Calculations on GeSi7 [No. 215] with r²SCAN yield a max. principal κL (300 K, BTE, r2SCAN) of 68.61 W m⁻¹ K⁻¹ and a relative increase in r²SCAN κ_lat at room temperature on removing phonon-isotope scattering of 11.41 %.

Calculations on MgCdZn2S4 [No. 121] with r²SCAN yield a max. principal κL (300 K, BTE, r2SCAN) of 11.44 W m⁻¹ K⁻¹.

With r²SCAN+rVV10, we obtain for lithium phosphide [No. 194] a max. principal κL (300 K, BTE, r2SCAN) of 3.77 W m⁻¹ K⁻¹.

Calculations on Zn4SeS3 [P-43m] with r²SCAN+rVV10 yield a max. principal κL (300 K, BTE, r2SCAN) of 21.72 W m⁻¹ K⁻¹ and an increase in lattice thermal conductivity on isotopic purification at room temperature (dispersion-corrected r2SCAN) of 6.3 %.

With r²SCAN+rVV10, we obtain for CdZn2Te3 [No. 9] a max. principal κL (300 K, BTE, r2SCAN) of 6.21 W m⁻¹ K⁻¹.

With r²SCAN, we obtain for CuBeGaSe3 [No. 20] (temperature: 300) a max. principal κL (300 K, BTE, r2SCAN) of 10.61 W m⁻¹ K⁻¹, a mean κ_lat at room temperature with no phonon–isotope scattering (r2SCAN phonon BTE) of 10.16 W m⁻¹ K⁻¹, a 4-phonon to total scattering rate ratio for heat-carrying modes (phonon BTE, r2SCAN, 300 K) of 9.9 %, a phonon mean free path at which the normalized cumulative κL reaches 0.5 (BTE with r2SCAN, T = 300 K) of 246.0 nm, a BTE-calculated LTC along the a axis at room temperature using r2SCAN of 9.07 W m⁻¹ K⁻¹ and a lattice thermal conductivity along the b axis at room temperature (BTE, r2SCAN) of 10.31 W m⁻¹ K⁻¹.

With r²SCAN, we obtain for SrWN3 [No. 1] a max. principal κL (300 K, BTE, r2SCAN) of 9.72 W m⁻¹ K⁻¹.

Calculations on luzonite Ga3AlAs4 [No. 215] with r²SCAN yield a max. principal κL (300 K, BTE, r2SCAN) of 35.59 W m⁻¹ K⁻¹.